An O atom (bonded to 2 In, 1 Ga and 1 Zn; 2.63 Å from the defect) at an O vacancy holding two H (charge +2; as one H on metal and a hydroxyl; the missing O was bonded to 2 In, 1 Ga and 1 Zn; nearest metals Ga at 1.7 Å, Zn at 2.2 Å, In at 2.3 Å, In at 2.3 Å and In at 3.7 Å) in InGaZnO4 (amorphous, quench rate = 270 K/ps) was studied in r²SCAN (remark: such values missed their lab check; a learned potential made the glass), where its ¹⁷O quadrupole coupling C_Q (eQV_zz/h) equals 0.79 MHz and its electric field gradient asymmetry parameter equals 0.43.